Within GW (G₀W₀@HSE06), Ca₄Ge₃Mg₄Si in I4mm, No. 107 is found to have a calculated band gap of 0.63 eV.
Within MGGAC, a sheet of Ca3Cu2O4Br2 in I4/mmm (1 layer) is found to have a calculated band gap of 0.00 eV.